Computed values

Na2Yb9Sn3O4 (space group Cmmm, orthorhombic), (010) surface
functional: the study of a molecule's splitting in DFT (r2SCAN, on a path from the gas that only a learned potential relaxed)
remark: on (010)
dissociative adsorption barrier of gas-phase NH3 (r2SCAN): 0.00 eV

HfTa3C4 (space group Pm-3m, cubic), (100) surface
functional: r²SCAN
remark: on the TaC side of (100), N next to Ta, H to C and Ta
dissociative adsorption barrier of gas-phase NH3 (r2SCAN): 0.22 eV
r2SCAN NH3* dissociation barrier: 1.15 eV
r2SCAN transition-state energy for NH3 dissociation: 0.22 eV

Y5GaSiS3 (space group Cm, monoclinic), (010) surface
functional: r²SCAN
remark: on (010), with the saddle 0.01 eV below the gas
dissociative adsorption barrier of gas-phase NH3 (r2SCAN): 0.00 eV

LaSi (space group Cmcm), (010) surface
functional: r²SCAN
remark: on (010), nearest to La and Si
dissociative adsorption barrier of gas-phase NH3 (r2SCAN): 0.13 eV
r2SCAN NH3* dissociation barrier: 0.78 eV
r2SCAN transition-state energy for NH3 dissociation: 0.13 eV
DFT-r2SCAN energy of side-by-side NH3 dissociation products: -1.29 eV

Zn13VO14 (space group P3, trigonal), (12-30) surface
functional: r²SCAN
remark: on the Zn6VO7 side of (12−30), with the saddle 0.25 eV below the gas
dissociative adsorption barrier of gas-phase NH3 (r2SCAN): 0.00 eV

Ba3Cu4P2 (space group P-3m1, trigonal), (01-13) surface
functional: r²SCAN
remark: on (01−13), nearest to Ba and P
dissociative adsorption barrier of gas-phase NH3 (r2SCAN): 0.10 eV
r2SCAN NH3* dissociation barrier: 0.82 eV
r2SCAN transition-state energy for NH3 dissociation: 0.1 eV
DFT-r2SCAN energy of side-by-side NH3 dissociation products: -0.61 eV

Nd5NSe4 (space group C2/m, monoclinic), (10-1) surface
functional: r²SCAN
remark: on (10−1), with the saddle 0.31 eV below the gas
dissociative adsorption barrier of gas-phase NH3 (r2SCAN): 0.00 eV

GdTiO3 (space group Pnma, orthorhombic), (100) surface
functional: r²SCAN
remark: on (100), with the saddle 0.52 eV below the gas
dissociative adsorption barrier of gas-phase NH3 (r2SCAN): 0.00 eV

Ba5Hg3O (space group I4/mcm, tetragonal), (100) surface
functional: r²SCAN
remark: on (100), N next to Ba, H to Ba and Hg
dissociative adsorption barrier of gas-phase NH3 (r2SCAN): 0.35 eV
r2SCAN transition-state energy for NH3 dissociation: 0.35 eV

TiCu6Ga6 (space group Immm, orthorhombic), (010) surface
functional: r²SCAN
remark: on the TiGa4 side of (010), nearest to Ga and Ti
dissociative adsorption barrier of gas-phase NH3 (r2SCAN): 0.09 eV
r2SCAN NH3* dissociation barrier: 1.17 eV
r2SCAN transition-state energy for NH3 dissociation: 0.09 eV
DFT-r2SCAN energy of side-by-side NH3 dissociation products: -0.56 eV

Sc6As5Se (space group P-6m2, hexagonal), (10-10) surface
functional: r²SCAN
remark: on the As side of (10−10), with the saddle 0.31 eV below the gas
dissociative adsorption barrier of gas-phase NH3 (r2SCAN): 0.00 eV

La5SiTe4 (space group I4/m), (001) surface
functional: r²SCAN
remark: on (001), N next to La, H to La and Si
dissociative adsorption barrier of gas-phase NH3 (r2SCAN): 0.12 eV
r2SCAN NH3* dissociation barrier: 0.97 eV
r2SCAN transition-state energy for NH3 dissociation: 0.12 eV
DFT-r2SCAN energy of side-by-side NH3 dissociation products: -0.72 eV